Calculated properties

r2SCAN+U+rVV10 predicts that Mn2GeCl6 (space group C2/m, #12) has an energy of formation of -1.33 eV per atom.
r2SCAN+rVV10 gives C32H20B2F20P2 (space group P-1, #2) an energy of formation of -0.56 eV per atom.
r2SCAN+rVV10 predicts that Y4Se2S (space group R-3m, #166) has an energy of formation of -1.83 eV per atom.
r2SCAN+rVV10 gives Ca8Sb5Te (space group I-4, #82) an energy of formation of -1.31 eV per atom.